Computed values

r2SCAN predicts that hexagonal ScFeP (P-62m) has a ħω_p (intraband, unscreened) of 2.25 eV, a lowest volume plasmon energy E$_p$ of 18.94 eV, a solar-weighted absorptance of an optically thick sample of 52 %, a visible light transmission (VLT) through a 10 nm film of 26 % and an interband ε$_2$ averaged over 800–2500 nm of 23.

r2SCAN gives AcRhSbO (P4/nmm) a ħω_p (intraband, unscreened) of 3.24 eV, a lowest principal unscreened plasma frequency of 0.25 eV, a lowest volume plasmon energy E$_p$ of 13.89 eV, a solar-weighted absorptance of an optically thick sample of 61 %, a visible light transmission (VLT) through a 10 nm film of 40 % and a hyperbolic window width of 0.42 eV.

r2SCAN predicts that ZrNiSi2 (Immm) has a ħω_p (intraband, unscreened) of 2.50 eV, a lowest principal unscreened plasma frequency of 2.00 eV, a lowest volume plasmon energy E$_p$ of 19.19 eV, a solar-weighted absorptance of an optically thick sample of 46 %, a visible light transmission (VLT) through a 10 nm film of 23 % and a hyperbolic window width of 0.00 eV.

r2SCAN predicts that tetragonal ordered Ag$_3$In$_{0.25}$Al$_{0.75}$ (P4/mmm) has a ħω_p (intraband, unscreened) of 8.06 eV, a lowest principal unscreened plasma frequency of 7.94 eV, a −ε′/ε″ (633 nm) of 1.5, a solar-weighted absorptance of an optically thick sample of 19 %, a visible light transmission (VLT) through a 10 nm film of 36 % and a hyperbolic window width of 0.00 eV.